When Li2BeSiO4 (space group Pc) (element: Li) is calculated with r²SCAN+rVV10, harmonic, the one-dimensional root-mean-square displacement of lithium at 298 K from r2SCAN is 0.097 Å.